First-principles data

Crystal	Functional	Remark	Energy change on dissociation at 0 K [eV]
the gas-phase dissociation SiF2BrI⁺ → SiFBrI⁺ + F	ωB97M-V//ωB97X-D3(BJ)	not checked against measurements	4.08